We ran ωB97M-V//r2SCAN+rVV10 with a CCSD(T) cluster correction on the reaction Si-H* + ZnEt2 → Si-ZnEt* + C2H6 (ligand exchange on a hydrogen-ended surface) on Si0.5Ge0.5(100)-(2×1) slab whose dimer atoms each carry one H (1.22 nm² cell) (remark: not checked against measurements; one random arrangement of the alloy) and found that its activation barrier (from the adsorbed state) is 1.58 eV, its transition-state energy (relative to the separated reactants) is 0.98 eV, its reverse barrier (from the adsorbed products) is 2.35 eV and its overall barrier (largest rise from any state to a later one, desorption included) is 1.58 eV.
When single Al atom on freestanding monolayer h-BN with one N vacancy is calculated with HSE06+rVV10 on r2SCAN+rVV10 geometries (remark: not checked against measurements), the barrier to pass through the sheet from where it lands (from above) is 2.64 eV and the barrier to pass through the sheet from where it lands (from below) is 2.64 eV.
When Al on W's site in a stack of monoclinic HfO2(010) between W(110) electrodes (in the electrode's outer plane at interface 1, at a site bonded to 2 O + 8 W, 9.4×10¹³ per cm²) is calculated with PBEsol (remark: one site in one model; includes another atom's leaving its site; another form of the defect shifts it differently; includes a wider rearrangement of the stack; only its sign was checked against measurements), the shift of the electron barrier (positive if the effective work function rises) is 0.09 eV.
When the gas-phase reaction TiF4(SMe2) → TiF4 + Me2S is calculated with a collision-limit estimate on ωB97M-V//PBE0-D3(BJ) (remark: not checked against measurements), the log10 of an upper bound on the high-pressure rate constant in s⁻¹ (200 °C) is 11.9 and the log10 of an upper bound on the high-pressure rate constant in s⁻¹ (300 °C) is 12.9.
We ran PBEsol (partly with r2SCAN force constants) + T-matrix and Boltzmann transport on interstitial O in zinc-blende AlP (F-43m) (charge -2, no free-carrier scattering, 1e20 defects/cm³, 300 K, relaxation-time approximation) (remark: the same calculation in r2SCAN missed its lab check on dopants that give free carriers; the defect's scattering is probably a little low) and found that its phonon frequency (below which 50% of the heat is carried) is 2.0 THz and its phonon mean free path (below which 50% of the heat is carried) is 380 nm.
We ran HSE06+rVV10 on r2SCAN+rVV10 geometries on Li adatom on suspended single-layer 1H-MoS2 with a single Nb_Mo substitution (remark: the same calculation in r2SCAN+rVV10 missed its lab check) and found that its binding energy (at its deepest site, against the free atom, positive if bound) is 3.93 eV, its energy relative to the free atom (at the transition state for passing through) is 1.40 eV, its energy relative to an adatom on the pristine sheet (at its deepest site) is -2.00 eV and its energy relative to an adatom on the pristine sheet (at the transition state for passing through) is 3.33 eV.
We ran scalar-relativistic PBE0 on an isolated pair of neutral H and Re atoms (lowest electronic state found, head-on collision, by centre-of-mass energy) (remark: not checked against measurements) and found that its distance of closest approach (at 300 eV) is 0.3707 Å, its distance of closest approach (at 1000 eV) is 0.2231 Å and its distance of closest approach (at 3000 eV) is 0.1294 Å.
We ran PBEsol (partly with r2SCAN force constants) + T-matrix and Boltzmann transport on a substitutional beryllium impurity at the boron site (BeB) in zinc blende boron monophosphide (F-43m, cubic) (charge -1, no free-carrier scattering, 1e20 defects/cm³) (remark: the same calculation in r2SCAN missed its lab check on dopants that give free carriers) and found that its mean phonon-defect scattering rate from the force-constant change alone (1.5 THz) is 0.018 ns⁻¹, its mean phonon-defect scattering rate from the force-constant change alone (2 THz) is 0.056 ns⁻¹, its mean phonon-defect scattering rate from the force-constant change alone (3 THz) is 0.30 ns⁻¹, its mean phonon-defect scattering rate from the force-constant change alone (4 THz) is 1.1 ns⁻¹, its mean phonon-defect scattering rate from the force-constant change alone (6 THz) is 16 ns⁻¹ and its mean phonon-defect scattering rate from the force-constant change alone (8 THz) is 60 ns⁻¹.
When perovskite-phase SrTiO3 with La occupying 1 of the Sr sites and Al occupying 1 of the Ti sites in 4 formula units (lowest arrangement found, (111) film at 0% biaxial strain, space group P1, pseudocubic axes a ≤ b ≤ c) is calculated with LDA (remark: not checked against measurements; functionals disagree on how polar it is; for one orientation of the dopants; omits the quantum motion that keeps real SrTiO3 non-polar; includes local shifts around the defects), the mean polar displacement of Ti along a is 0.001 Å, the mean polar displacement of Ti along b is 0.007 Å and the mean polar displacement of Ti along c is 0.005 Å.
When the isolated neutral Ti–W diatomic system (lowest electronic state found, the interaction energy over the bare nuclei's repulsion) is calculated with scalar-relativistic r2SCAN (remark: not checked against measurements), the screening function (0.7 Å apart) is 0.0191, the screening function (0.8 Å apart) is 0.0125 and the screening function (0.9 Å apart) is 0.00814.
We ran transition-state theory on rev-vdW-DF2//r2SCAN+rVV10 on the reaction HfCl4 → HfCl3* + Cl* at a full inhibitor layer of benzaldehyde (bound by benzaldehyde → C7H5O* + ½ H2; 2.5 per nm²), less one molecule per cell, on bare ruthenium(0001) (1.57 nm² cell, gas at 10 Pa) (remark: not checked against measurements; an unconfirmed saddle; other bonds change too; the inhibitors move aside, over an unknown barrier; with estimated vibrations) and found that its log10 of the reverse rate constant in s⁻¹ (250 °C) is 2.4.
We ran optB88-vdW//rev-vdW-DF2 on SiH3OH(ads) → SiH3(ads) + OH(ads) on W(110) (remark: the same calculation in rev-vdW-DF2 missed its lab check; it probably has a faster way to split) and found that its activation barrier from the adsorbed reactant is 0.51 eV and its energy of the transition state relative to the gas-phase reactant is -2.09 eV.
We ran r2SCAN on an H atom (neighbours Zn at 1.75 Å (which has 4 O), Zn at 1.82 Å (3 O); nearest O at 2.33 and 2.44 Å) with the most spin in its sphere at interstitial H (charge 0; as H on metal; nearest metals Zn at 1.7 Å, Zn at 1.8 Å, In at 2.9 Å, In at 3.3 Å and In at 3.5 Å) in amorphous indium gallium zinc oxide with an atomic ratio of In:Ga:Zn = 2:1:2 (remark: a learned potential made the glass; the structure isn't a minimum in HSE06; this form is never the stable one in HSE06) and found that its isotropic ¹H hyperfine coupling is 749 MHz, its principal ¹H hyperfine value (smallest in size) is 746 MHz, its principal ¹H hyperfine value (middle in size) is 748 MHz and its principal ¹H hyperfine value (largest in size) is 753 MHz.
When the band of the antisymmetric C-H stretch of CH3 bonded to O (4 modes per cell) at the reacting site after the step O-H* + SiPh(OMe)3 → O-SiPh(OMe)2* + MeOH on amorphous SiO2 surface carrying 4.1 × 10¹⁴ OH/cm² (1.5 nm² cell) is calculated with PBEsol (remark: one small patch, and a learned potential made the glass; the product may have lower forms), the mean length of the stretching bonds is 1.103 Å.
We ran r2SCAN+rVV10 on a free-standing (111) film of 8 cation layers cut from polar orthorhombic (Pca21) HfO2 (polar axis c, with 4 H2O taken up on each face and 1 × (H⁺ taken off on the positive face and H⁺ added on the negative face) per 45 Å² cell) (remark: not checked against measurements; some molecules are loosely bound and turn easily; sensitive to the arrangement of H; the k-mesh can miss a band edge) and found that its ionisation energy (polarization's positive face) is 6.16 eV and its ionisation energy (polarization's negative face) is 4.96 eV.
We ran ωB97M-V/SMD//B3LYP-D4 on the aqueous cleavage of the B-N bond of B(OH)2-NHB(NH2)2 (a cluster model of boron nitride) by HF2⁻ (3 further explicit waters, etchant at 1 mol/L, associative path) (remark: this method missed its lab check) and found that its electronic energy of the product complex relative to the separated reactants is -87.2 kJ/mol.